Calculated properties

Pt2Ga in P63/mmc was studied in PBEsol, where its formation enthalpy equals -0.51 eV atom⁻¹. Within PET-OMat-S (machine-learned potential), Ga2 Mn2 Si1 Y2 in C2/m is found to have a formation enthalpy of -0.37 eV atom⁻¹. Within GLLB-SC, Te1 Zn1 in P6₄22 (under an applied pressure of 4 GPa) is found to have a harmonic average of the effective mass of holes over crystal directions of 0.262 m_e. Experiment gives Te1 Zn1 (phase not stated) at ambient pressure a hole mass of 0.6 m_e (weighted average). Bi1 Co1 In1 Ni3 in P6̄m2 was studied in HSE06, where its average volume per atom equals 14.0 Å³/atom. Within r2SCAN, Cr1 Cs1 S2 in Immm is found to have a volumetric mass density of 3.333 g cm⁻³, an average nearest-neighbor distance ⟨dNN⟩ of 2.596 Å, a cell parameter a of 5.823 Å, a unit-cell edge length b of 7.184 Å, a c-axis lattice parameter of 11.86 Å and a mean Cr-site bond distance (CN = 4) of 2.267 Å. 1T-ZrTe₂ in P3̄m1 (uniaxial [11̄00] strain of +1.6%) was studied in HSEsol, where its calculated bandgap energy equals 0.00 eV. Within HSE06+BSE, Cl6 Ge1 K2 in I4/m is found to have a binding energy Eb of the lowest-energy direct exciton of 1.352 eV. MgNb2C in R3m was studied in PBEsol+DMFT, where its maximum long-time d-shell magnetic moment in the paramagnetic phase equals 0.092 μB, its largest instantaneous d-shell moment m_inst equals 1.720 μB and its quasiparticle mass enhancement 1/Z equals 1.095. Within HSE06, Eu1 Ga6 Ni1 in P4/mmm is found to have a magnetic moment of 0.88 Bohr magnetons per atom. Within GW (G₀W₀@r2SCAN), Ba1 F6 Sn1 in Fm3̄m (biaxial ε∥ = -0.8%, (111) plane) is found to have a calculated Eg (direct) of 10.46 eV. Ge3 Sc5 in P6₃/mcm was studied in PBEsol, where its N(E) within ~0.4 eV of EF equals 0.671 states/eV per atom. Within r2SCAN, Pb5 S3 Sn1 Te3 in P3m1 is found to have an average volume per atom of 30.2 Å³/atom.